Computed values

Crystal  Space group  System  Functional  Remark  Result  lab value
lithium hexahydroxostannate (Li2Sn(OH)6)  P-31m  (0001) surface  r²SCAN  -  valence band maximum below the vacuum level 4.7 eV  -
Sc2GeSb  R-3m  -  r²SCAN  -  volumetric mass density 5.10 g/cm³; cohesive energy per atom 4.47 eV/atom; total density of states (TDOS) at EF 0.533 per eV per atom  -
Ag2HgGeTeSe3  Cm  (11-1) surface  r²SCAN  perhaps lowered by a distortion  surface energy per unit area 0.2 J/m^2  -
Cu2SiS3  Cmc21  (310) surface  r²SCAN+rVV10  -  surface energy per unit area 0.6 J/m^2  -
tetraarsenic tetraselenide (As4Se4)  P21/c  -  HSE06  -  calculated smallest valence-to-conduction band separation at the same k-point 2.40 eV  -
zinc-blende InP  F-43m  -  r²SCAN+rVV10  -  B0 71 GPa  bulk modulus = 72 GPa (zincblende)
hafnium aluminum carbide (HfAl4C4)  P-3m1  -  r²SCAN  -  formation energy -0.4 eV/atom  -
Ca-Zn compound Ca5Zn3  I4/mcm  -  r²SCAN  -  magnetic moment per atom 0.1 μB/atom  -